SSi<sub>3</sub>Te<sub>4</sub>Y<sub>8</sub> (R-3m) by r2SCAN+rVV10 -> 4d orbital population per Y atom (occupied states) 2.0, occupied Y 4d band center relative to the Fermi level -3.02 eV, 3p orbital population per Si atom (occupied states) 3.3, occupied Si 3p band center relative to the Fermi level -1.87 eV, 5s orbital population per Te atom (occupied states) 1.6, occupied Te 5s band center relative to the Fermi level -12.25 eV
HfNaTe<sub>2</sub> (P-3m1) by r2SCAN+rVV10 -> volume per atom 27.2 Å³ per atom